DFT results

HfC (space group Fm-3m), vacancy-mediated Fe diffusion, on C's site, paired with a vacancy of C, rich limits set by the pure elements or spontaneous vacancies, ignoring other compounds; PBEsol on r²SCAN geometries (remark: the same calculation in r2SCAN missed its lab check; diffusion in real samples may be far faster); activation energy of diffusion with equilibrium vacancies (Hf-rich): 1.97 eV; activation energy of diffusion with equilibrium vacancies (C-rich): 3.18 eV
VN (space group P-6m2), vacancy-mediated Ga diffusion, on V's site, paired with a vacancy of V, rich limits set by the pure elements or spontaneous vacancies, ignoring other compounds; r2SCAN (remark: this method missed its lab check; a structure wasn't relaxed in its final electronic state; diffusion in real samples may be far faster); activation energy of diffusion with equilibrium vacancies (V-rich): 6.57 eV; activation energy of diffusion with equilibrium vacancies (N-rich): 3.86 eV
ZrC (space group Fm-3m), vacancy-mediated Os diffusion, on Zr's site, paired with a vacancy of Zr, rich limits set by the pure elements or spontaneous vacancies, ignoring other compounds; r2SCAN (remark: this method missed its lab check; a lower path may be missing; diffusion in real samples may be far faster); activation energy of diffusion with equilibrium vacancies (Zr-rich): 10.57 eV; activation energy of diffusion with equilibrium vacancies (C-rich): 9.42 eV
Ir (space group Fm-3m), vacancy-mediated Cd diffusion, on Ir's site, paired with a vacancy of Ir; optB86b-vdW on r²SCAN geometries (remark: the same calculation in r2SCAN missed its lab check on differences between solutes); activation energy of diffusion with equilibrium vacancies: 4.02 eV; activation energy of diffusion at a fixed vacancy concentration: 2.26 eV
HfN (space group Fm-3m), vacancy-mediated Fe diffusion, on N's site, paired with a vacancy of N, rich limits set by the pure elements or spontaneous vacancies, ignoring other compounds; PBEsol on r²SCAN geometries (remark: the same calculation in r2SCAN missed its lab check; diffusion in real samples may be far faster); activation energy of diffusion with equilibrium vacancies (Hf-rich): 2.64 eV; activation energy of diffusion with equilibrium vacancies (N-rich): 4.53 eV
TiSi2 (space group Fddd), vacancy-mediated Be diffusion, on Si's site, paired with a vacancy of Si, axes a < b < c, rich limits set by the pure elements or spontaneous vacancies, ignoring other compounds; RPBE on r²SCAN geometries (remark: the same calculation in r2SCAN missed its lab check; diffusion in real samples may be far faster); activation energy of diffusion with equilibrium vacancies (Ti-rich): 2.22 eV; activation energy of diffusion with equilibrium vacancies (Si-rich): 3.00 eV
V2N (space group P-31m), vacancy-mediated Rh diffusion, on V's site, paired with a vacancy of V, rich limits set by the pure elements or spontaneous vacancies, ignoring other compounds; RPBE on r²SCAN geometries (remark: the same calculation in r2SCAN missed its lab check; diffusion in real samples may be far faster); activation energy of diffusion with equilibrium vacancies (V-rich): 4.66 eV; activation energy of diffusion with equilibrium vacancies (N-rich): 3.39 eV
NbSi2 (space group P6222), vacancy-mediated Zr diffusion, on Nb's site, paired with a vacancy of Nb, rich limits set by the pure elements or spontaneous vacancies, ignoring other compounds; RPBE on r²SCAN geometries (remark: the same calculation in r2SCAN missed its lab check; an upper bound; diffusion in real samples may be far faster); activation energy of diffusion with equilibrium vacancies (Nb-rich): 8.11 eV; activation energy of diffusion with equilibrium vacancies (Si-rich): 6.53 eV